DFT results

crystal & symmetry & method & energy of mixing from Fr2K2OBr2 and Fr2K2OCl2 in the I4/mmm structure [meV/atom] \\
\hline
Fr2K2OBrCl & I4mm, No. 107 & rSCAN & 1.581 \\